Sr₂GaSbO₆ in No. 87 / Kwant, on bands from HSE06 with spin-orbit coupling (remark: or more) / tunnelling resistance at zero bias: 5 log₁₀ of Ω cm²